First-principles data

Calculations on GaSiO3 (P-31m) (+0.75% shear strain between [1-100] and [0001]) with DFT (PBEsol) yield a mean electron effective mass of 0.39 electron masses.
Calculations on Li4Sr4Bi3Sb (I4mm) (+1.5% uniaxial strain along [100]) with HSE06 hybrid DFT (remark: doubtful) yield a mean electron effective mass of 0.51 electron masses.
Calculations on KLiZn3O4 (Cm) (+0.5% biaxial strain in the (001) plane) with r2SCAN meta-GGA yield a mean electron effective mass of 0.32 electron masses.
Calculations on C8H20AuF6N4P (C2/m) with rVV10 (remark: doubtful) yield a mean electron effective mass of 1.81 electron masses.
With HSE06+D3(BJ), we obtain for C16H11IO (P1) (remark: doubtful) a mean electron effective mass of 4.74 electron masses.
Calculations on a two-dimensional crystal of BiSbS3 with r2SCAN+rVV10 yield a mean electron effective mass of 0.18 electron masses.
Calculations on BiSbSe4 (P-1) with r2SCAN+D3(BJ) yield a mean electron effective mass of 0.20 electron masses.
Calculations on BaSr3O3 (Imm2) (+1% biaxial strain in the (001) plane) with r2SCAN meta-GGA yield a mean electron effective mass of 0.32 electron masses.
Calculations on Sn3Cl2Br4 (P-3m1) with r2SCAN+rVV10 yield a mean electron effective mass of 0.51 electron masses.
Calculations on SiH3Cl (Cmc21) with rVV10 yield a mean electron effective mass of 0.65 electron masses.
Calculations on C10H24Cu2N4O8 (P-1) with SCAN+rVV10 (remark: not the ground state; doubtful) yield a mean electron effective mass of 5.27 electron masses.
With rev-vdW-DF2, we obtain for In2Ga4TeS3Se2 (Cm) a mean electron effective mass of 0.21 electron masses.
Calculations on MgAgGaTe3 (Cm) with r2SCAN meta-GGA yield a mean electron effective mass of 0.13 electron masses.
Calculations on Cs2YScSe4 (P-3m1) with DFT (PBEsol) yield a mean electron effective mass of 0.54 electron masses.
Calculations on In2Ga3P4As (Cm) with r2SCAN meta-GGA yield a mean electron effective mass of 0.09 electron masses.
With r2SCAN+rVV10, we obtain for carbon disulfide (Cmce) (at 1.5 GPa) a mean electron effective mass of 1.09 electron masses.